{"compound": "(Na, Y)-codoped w-ZnO with Na on 8.33% and Y on 8.33% of cation sites", "system": "stress-free, one quasi-random Zn40Na4Y4O48 cell", "method": "r2SCAN+rVV10", "mean basal-plane Born effective charge of Zn (⊥ c) [e]": 2.06, "average Born effective charge of Zn, ∥ c [e]": 2.09, "mean basal-plane Born effective charge of Na (⊥ c) [e]": 1.01, "average Born effective charge of Na, ∥ c [e]": 1.08, "mean basal-plane Born effective charge of Y (⊥ c) [e]": 3.41, "average Born effective charge of Y, ∥ c [e]": 3.61}
{"compound": "polar orthorhombic (Pca21) ZrO2 with Zn on 3.12% of the cation sites and compensating vacancies on 1.56% of the O sites", "system": "(001) film at -2% biaxial strain, one quasi-random Zr31ZnO63 cell", "method": "r2SCAN+rVV10", "Z*(Zn), mean [e]": 2.44, "Z*(Zr), mean [e]": 5.35, "Z*(O), mean [e]": -2.67}
{"compound": "anion-substituted WZ ZnO ([S] = 4.17% of anions)", "system": "stress-free, Zn48O46S2 cell", "method": "r2SCAN+rVV10", "mean basal-plane Born effective charge of Zn (⊥ c) [e]": 2.09, "average Born effective charge of Zn, ∥ c [e]": 2.15, "mean basal-plane Born effective charge of O (⊥ c) [e]": -2.11, "average Born effective charge of O, ∥ c [e]": -2.16, "mean basal-plane Born effective charge of S (⊥ c) [e]": -1.47, "average Born effective charge of S, ∥ c [e]": -1.86}
{"compound": "(Zn, Ti)-codoped w-Al0.75Sc0.25N with Zn on 8.33% and Ti on 8.33% of cation sites", "system": "stress-free, one quasi-random Al28Sc12Ti4Zn4N48 cell", "method": "r2SCAN+rVV10", "mean basal-plane Born effective charge of Zn (⊥ c) [e]": 1.90, "average Born effective charge of Zn, ∥ c [e]": 2.03, "mean basal-plane Born effective charge of N (⊥ c) [e]": -2.77, "average Born effective charge of N, ∥ c [e]": -2.97}
{"compound": "wurtzite ZnO doped with 25% Cd on the cation sites", "system": "(0001) film at +2% biaxial strain, one quasi-random Zn36Cd12O48 cell", "method": "r2SCAN+rVV10", "mean basal-plane Born effective charge of Zn (⊥ c) [e]": 2.17, "average Born effective charge of Zn, ∥ c [e]": 2.14, "mean basal-plane Born effective charge of Cd (⊥ c) [e]": 2.24, "average Born effective charge of Cd, ∥ c [e]": 2.27, "mean basal-plane Born effective charge of O (⊥ c) [e]": -2.19, "average Born effective charge of O, ∥ c [e]": -2.17}
{"compound": "polar orthorhombic (Pca21) Hf0.5Zr0.5O2 with Zn on 3.12% of the cation sites and compensating vacancies on 1.56% of the O sites", "system": "(111) film at -2% biaxial strain, one quasi-random Zr16Hf15ZnO63 cell", "method": "r2SCAN+rVV10", "Z*(Zn), mean [e]": 2.41, "Z*(Hf), mean [e]": 5.22, "Z*(Zr), mean [e]": 5.31, "Z*(O), mean [e]": -2.63}
{"compound": "wurtzite ZnO doped with 25% Be on the cation sites", "system": "(0001) film at +2% biaxial strain, one quasi-random Zn36Be12O48 cell", "method": "r2SCAN+rVV10", "mean basal-plane Born effective charge of Zn (⊥ c) [e]": 2.06, "average Born effective charge of Zn, ∥ c [e]": 2.12, "mean basal-plane Born effective charge of Be (⊥ c) [e]": 1.96, "average Born effective charge of Be, ∥ c [e]": 1.95, "mean basal-plane Born effective charge of O (⊥ c) [e]": -2.03, "average Born effective charge of O, ∥ c [e]": -2.07}
{"compound": "(Na, Al)-codoped w-ZnO with Na on 4.17% and Al on 4.17% of cation sites", "system": "stress-free, one quasi-random Zn44Na2Al2O48 cell", "method": "r2SCAN+rVV10", "mean basal-plane Born effective charge of Zn (⊥ c) [e]": 2.07, "average Born effective charge of Zn, ∥ c [e]": 2.12, "mean basal-plane Born effective charge of Na (⊥ c) [e]": 1.01, "average Born effective charge of Na, ∥ c [e]": 1.05, "mean basal-plane Born effective charge of Al (⊥ c) [e]": 2.65, "average Born effective charge of Al, ∥ c [e]": 2.68}
{"compound": "Zn-doped monoclinic ZrO2 (P21/c) with Zn on 9.38% of cation sites and charge-compensating vacancies on 4.69% of O sites", "system": "stress-free, one quasi-random Zr29Zn3O61 cell", "method": "r2SCAN+rVV10", "Z*(Zn), mean [e]": 2.47, "Z*(Zr), mean [e]": 5.21, "Z*(O), mean [e]": -2.60}
{"compound": "wurtzite ZnO with Mg on 25% of the cation sites, with the dopants confined to every second basal plane", "system": "stress-free, Zn36Mg12O48 cell", "method": "r2SCAN+rVV10", "mean basal-plane Born effective charge of Zn (⊥ c) [e]": 2.05, "average Born effective charge of Zn, ∥ c [e]": 2.05, "mean basal-plane Born effective charge of Mg (⊥ c) [e]": 1.86, "average Born effective charge of Mg, ∥ c [e]": 2.03, "mean basal-plane Born effective charge of O (⊥ c) [e]": -2.00, "average Born effective charge of O, ∥ c [e]": -2.05}
{"compound": "wurtzite ZnO doped with 33.3% Ca on the cation sites", "system": "stress-free, one quasi-random Zn32Ca16O48 cell", "method": "r2SCAN+rVV10", "mean basal-plane Born effective charge of Zn (⊥ c) [e]": 2.04, "average Born effective charge of Zn, ∥ c [e]": 2.02, "mean basal-plane Born effective charge of Ca (⊥ c) [e]": 2.23, "average Born effective charge of Ca, ∥ c [e]": 2.34, "mean basal-plane Born effective charge of O (⊥ c) [e]": -2.10, "average Born effective charge of O, ∥ c [e]": -2.12}
{"compound": "Zn/Mo co-substituted ZrO2 (monoclinic, P21/c) with cation fractions of 3.12% and 3.12%, respectively", "system": "stress-free, one quasi-random Zr30ZnMoO64 cell", "method": "r2SCAN+rVV10", "Z*(Zn), mean [e]": 2.66, "Z*(Zr), mean [e]": 5.33, "Z*(Mo), mean [e]": 6.42, "Z*(O), mean [e]": -2.64}